Calculated properties

Crystal	Space group	System	Theory	Surface energy σ [J/m^2]
double perovskite Ca₂CoTaO₆(111) surface	-	nonmagnetic calculation	r²SCAN	1.7
La₆Cu₇Sb₈(3-2-12) surface	R3, No. 146	-	r²SCAN	0.9
Ca₂InTaO₆(001) surface	P2₁/c, No. 14	-	r²SCAN	1.3
Sc₈C₅(11-1) surface	C2/m, No. 12	-	r²SCAN	1.3